Calculated properties

Formula  Space group  Method  Result
CrSnAsO6  P4_2nm, no. 102  DFT-HSE06  calculated band gap 3.7 eV
Ca3La5N7  R3m, no. 160  DFT-r2SCAN  theoretical density 5.34 g cm⁻³; E_compound − E_competing phases 68 meV per atom; crystal binding energy relative to isolated atoms 5.23 eV atom⁻¹; total density of states (TDOS) at EF 0.05 per eV per atom
RhBi3(101) surface  Pnma, no. 62  r²SCAN+rVV10  work function Φ 3.9 eV
ScTaC2(10-14) surface  R-3m, no. 166  DFT-r2SCAN  work function Φ 4.2 eV